Simulation summary

According to TASK on r2SCAN geometries, P-4m2 InAlP2 doped with 3.4×10^20 cm^-3 Te on P sites (1.56% substitution) (ordered alloy, periodic array of neutral dopants, at the undoped r2SCAN lattice, no spin-orbit coupling) (remark: not checked against measurements) has a folding-corrected band slope dE/dk at the Fermi surface relative to the undoped band's of 0.99, an unfolded-band spectral weight at kF of 94 %, a Te contribution to the band at the Fermi level of 1.4 % and a replaced-atom character of the undoped band at the Fermi surface of 0.7 %.
According to r2SCAN on r2SCAN+rVV10 geometries, hexagonal WS2 (2H, P63/mmc) with 6.25% Te occupancy of the S site (2.3×10²¹ Te atoms/cm³) (bulk layered crystal, periodic array of neutral dopants, at the undoped r2SCAN+rVV10 lattice, no spin-orbit coupling) (remark: not checked against measurements) has a doped-to-undoped conduction band velocity ratio at the filling level for one electron per dopant, corrected for supercell band folding of 1.12, a conduction-band spectral weight after unfolding, at the energy one electron per impurity atom would reach of 93 %, a tellurium admixture in the conduction band at the level reached if each dopant gave one electron of 3.3 % and a wavefunction weight of the undoped conduction band on the replaced atom, at the nominal Fermi level for one electron per impurity atom of 2.6 %.